First-principles data

| crystal | symmetry | system | theory | remark | result |
|---|---|---|---|---|---|
| amorphous In-Ga-Zn oxide (In:Ga:Zn = 4:1:1) | - | O atom (bonded to 1 In, 1 Ga and 1 Zn; 2.67 Å from the defect) at interstitial H (charge +1; as a hydroxyl; nearest metals In at 2.5 Å, Zn at 2.5 Å, In at 2.6 Å, In at 2.8 Å and In at 3.0 Å) | HSE06 on r²SCAN geometries | such values missed their lab check; a learned potential made the glass | oxygen-17 quadrupolar coupling C_Q 4.80 MHz |
| antiparallel bilayer of CdCl2 on GaSe midway between AbbA BaC and AbbA CbA stacking | - | sites lettered from the bottom, anions in capitals, strained to a common lattice | HSE06-D3(BJ) on r²SCAN+rVV10 geometries | not checked against measurements | electrostatic potential difference (vacuum above minus vacuum below) 53.7 mV |
| Si(110), with one H on each top Si atom | - | etch step (*Si)(*SiH)2SiCl + Cl2(g) → (*SiH)2SiCl2 + *SiCl (Cl2 breaking the Si-Si back bond), 1.25 nm² cell | RPBE//r²SCAN+rVV10 | not checked against measurements | reaction energy from separated reactants to product -1.63 eV |
| periclase (MgO) | - | Sc_Mg-V_O associate, in its lowest form at each charge | DD-r²SCAN | the pair may not be bound; not checked against measurements | relaxation volume at charge +2, Fermi level at the top of the valence band 8.4 Å3; relaxation volume of the defect with charge +2, electron chemical potential at the CBM 29.1 Å3 |
| OOH* on CH₂CHCH₂-precovered Ir(111), 2.9 CH₂CHCH₂ nm⁻² | - | 1.03 nm² cell | rev-vdW-DF2 | an adsorbed state may be short-lived | d_min(O–Ir), adsorbate O to surface Ir 1.97 angstrom; O-O bond length of the adsorbed species 1.46 angstrom; O–H bond length in the adsorbate 1.00 angstrom |
| TiTaN2 | I41/amd | Sn on Ti's site, an ordered alloy | r2SCAN | - | net Bader charge of tin 2.16 e; Sn site moment, m(Sn) 0 μ_B; trace of the relaxation volume tensor 8.1 Å3; nearest Sn–N separation 2.15 angstrom |
| Q³ α-cristobalite SiO₂(101) surface (4.9 SiOH nm⁻²) | - | band of the rock of CH3 bonded to Si (mixed with the antisymmetric Si-C stretch of CH3 bonded to Si; the 2nd highest in wavenumber of 3 such; 2 modes per cell) at the reacting site before the step O-SiMe3* + MoO2Cl2 → O-MoO2Cl* + SiMe3Cl (earlier: SiMe3(NMe2) binds at O-H and loses NMe2 as HNMe2), 1.6 nm² cell | r²SCAN+rVV10 | such values missed their lab check in r2SCAN+rVV10 | lowest harmonic frequency in the band 758 cm-1; maximum harmonic wavenumber among the band's modes 768 cm-1 |
| Ge(100)-(2×1):H,OH (one of each per dimer, OH at the same end of every dimer in a row) | - | band of the Hf-N stretch of N bonded to two C and Hf (mixed with the rock of CH3 bonded to C; the highest in wavenumber of 3 such; one mode per cell) at the reacting site after the step O-H* + Hf(NEtMe)4 → O-Hf(NEtMe)3* + HNEtMe, 1.3 nm² cell | PBEsol | the product may have lower forms | mean bond length ⟨r⟩ of the stretching bonds 2.016 angstrom |
| amorphous 1:4:1 indium-gallium-zinc oxide | - | Ga atom (bonded to 5 O; 3.24 Å from the defect) at an O vacancy holding one H (charge +1; as H on metal; the missing O was bonded to 1 In, 1 Ga and 1 Zn; nearest metals Ga at 1.9 Å, In at 2.1 Å, Zn at 2.2 Å, Ga at 3.5 Å and Zn at 3.6 Å) | r2SCAN | not checked against measurements; a learned potential made the glass; without the cell's charged background, about 0.2 eV higher per unit of positive charge; with the core hole its sign may differ | initial-state Ga 1s core-level shift (CLS) from the mean Ga binding energy in the defect-free film 0.55 eV; initial-state Ga 1s core-level shift (CLS) from the same atom's binding energy in the pristine structure 0.11 eV |
| polar orthorhombic (Pca21) HfO₂ with Ba on 3.12% of the cation sites and Nb on 6.25% of the cation sites | - | stress-free, one quasi-random Hf29Nb2BaO64 cell, uniform polarization reversal through the tetragonal structure | r²SCAN+rVV10 | - | average anion displacement during polarization switching, measured against the cations 0.579 angstrom; path-averaged effective charge of an anion -1.95 e |
| zinc-blende ZnS | - | Fᵢ, in the growth that favours it most, with chemical potentials relative to the elements of -2.92 eV for F | r²SCAN with HSE06 band edges | a lower state may be missing; not checked against measurements | formation energy at the VBM for charge state +1 1.63 eV; formation energy at the VBM for charge state -1 2.70 eV; ΔHf (EF = E_VBM + Eg/2) 1.01 eV |
| free-standing (101) slab of polar orthorhombic (Pca21) ZrO₂ with 4 cation layers | - | polar axis c, 1×2 cell, with 1 × (O²⁻ added on the positive face and O²⁻ taken off on the negative face) per 74 Å² cell | LDA on r²SCAN+rVV10 geometries | not checked against measurements; the bare film is only metastable; it may have no barrier to the lower form; only metastable | energy change ΔE on adding charges to the faces of the bare film, per pair (negative if exothermic) 0.136 eV |
| alpha-Al₂O₃ | R3̄c | Zr_Al-Hᵢ associate, charge -2, spin 1, about C3 symmetry, nucleus: Zr with 1 H at 1.78 Å and 6 O at 2.15 to 2.26 Å, part of the defect and with the most spin | PBEsol on HSE06 geometries | hardly checked against measurements for such a metal; not a gapped ground state in this method; the orbital term is left out, and may be large; the isotropic part lacks core polarization | b(⁹¹Zr) (axial hf coupling, A∥ = a + 2b) 7.76 MHz |
| V_As near the HfO₂/GaAs(110) interface | - | 7.1 Å into the GaAs from interface 1, the upper (110) face of GaAs against HfO2, at a site bonded to 4 Ga | r2SCAN | one site in one model; shallow levels aren't counted; the defect moves or rebonds away from this site | energetically favoured charge state with EF at the top of the GaAs valence band 1 e; stable charge q at the GaAs conduction-band edge Fermi level position -3 e |
| clean TiN(100) surface | - | one impact of a neutral 50 eV Ar atom, incident at 55° from the normal, on a line that passes 1.89 Å from N at the top and 1.72 Å from Ti 0.2 Å below the top, slab at 0 K, depths below the host's highest atom, negative above it | r²SCAN molecular dynamics | one trajectory, not a mean | increase in potential energy at t = 0.8 fs -0.03 eV; increase in potential energy at t = 5 fs -0.04 eV; increase in potential energy at t = 9.2 fs -0.04 eV; increase in potential energy at t = 13.4 fs 0.04 eV; increase in potential energy at t = 17.6 fs 0.47 eV; increase in potential energy at t = 21.8 fs 1.64 eV |
| diffusion of the pair of substitutional Cl and a vacancy on Si sites along the Σ11 (113)[1-10] symmetric tilt grain boundary in fluorite CoSi2 | - | - | r2SCAN | not checked against measurements; a lower path may exist | migration barrier along [11̄0] 2.46 eV; migration barrier along [332̄] 2.53 eV; migration barrier along the easiest direction, referenced to bulk 0.52 eV; migration barrier in the easiest direction minus the bulk's, plus the segregation energy -1.79 eV |
| ordered Mg₀.₁₂₅Zn₀.₈₇₅Se | F4̄3m | Pd_Zn, an ordered alloy, on the 4b site with 4 Se neighbours at a mean 2.47 Å | r2SCAN | the spin is unsure | no. of unpaired electrons for defect charge 0 2; no. of unpaired electrons for defect charge -1 1; Pd site-projected magnetic moment inside the PAW augmentation sphere, defect charge 0 0.92 μ_B; Pd site-projected magnetic moment inside the PAW augmentation sphere, defect charge -1 0.60 μ_B |
| aqueous species Ca(C₄H₄O₆)(OH)(H₂O)₄⁻ | - | distorted octahedral, singlet, ligand bound by 1 carboxyl O, protonated at alcohol O ×2; ligand, in any protonation state: L-tartrate | ωB97M-V/SMD//B3LYP-D4 with no outer waters | - | E(HOMO) -9.679 eV; E_LUMO (possibly a diffuse state) 0.607 eV; Gibbs energy of solvation in a continuum solvent -365.5 kJ/mol; electric dipole moment μ (centre-of-mass origin) 12.51 D |
| rhombohedral YOF | R-3m | Cd on Y's site | r²SCAN with HSE06 band edges | a charge may not be stable; the carriers may be the host's own; a further charge may be stable; this method missed its lab check | lowest stable charge state q -4 e |
| low-density amorphous structure of InGaZnO₄ at 5.24 grams per cubic centimetre | - | O atom (bonded to 2 In and 1 Ga; 3.21 Å from the defect) at an O vacancy with one H 4.2 Å away (charge -1; as H on metal; the missing O was bonded to 2 In and 1 Zn; the metals nearest to the vacant site are In at 1.6 Å, In at 1.8 Å, Zn at 2.2 Å, Zn at 2.6 Å and In at 3.4 Å) | r2SCAN | not checked against measurements; a learned potential made the glass; metals trap two of the electrons, and in HSE06 such forms are almost never as stable as charge +1; without the cell's charged background, about 0.2 eV higher per unit of positive charge; with the core hole its sign may differ | initial-state O 1s core-level shift (CLS) from the mean O binding energy in the defect-free film 0.11 eV; initial-state O 1s core-level shift (CLS) from the same atom's binding energy in the pristine structure -0.06 eV |
| HfO2 | Pca21 | W on Hf's site, net spin 1 μB at charge -3 and 0 μB at charge -4 | r2SCAN | - | configuration coordinate displacement ΔQ for the -3/-4 transition 7.73 amu^½ Å; largest atomic displacement between the -3 and -4 charge states 0.48 angstrom |
| interstitial O in amorphous In-Ga-Zn oxide (In:Ga:Zn = 2:1:3) | - | at a site where it rests at charge 0 as a peroxide ion, with O bonded to Zn at 2.01 Å, Ga at 2.13 Å, Zn at 2.39 Å, and O bonded to Zn at 1.98 Å, Zn at 2.09 Å, In at 2.50 Å, Fermi level at the conduction band minimum, against ½O2 | DD-PBE0 | a learned potential made the glass; not checked against measurements, and a related check on crystals missed; one site in one model | formation energy of the defect in the 0 charge state 0.59 eV |
| amorphous 1:2:1 indium-gallium-zinc oxide | - | Ga atom (bonded to 4 O at 1.78 to 1.87 Å), defect-free, quenched sample 6 | r²SCAN with semicore states | such values missed their lab check; a learned potential made the glass | NQCC C_Q for Ga-71 34.4 MHz |
| single Au adatom at a square-microfacet (A-type) step on the Pt(111) surface | - | - | r²SCAN+rVV10 | the slab's magnetism may be an artefact | total-energy difference, adatom at the base of the step minus adatom on the terrace -0.831 eV |